First-principles data

## loss of one F atom from adsorbed RuOF to the Ru(0001) surface, leaving RuO* and F*, at a zinc precoverage of 13.8 atoms per nm², lateral cell area: 1.02 nm²
optB88-vdW//rev-vdW-DF2 results
remark: this method puts whole depositions too far uphill; the surface itself rearranges
reaction energy (each species adsorbed separately): -0.58 eV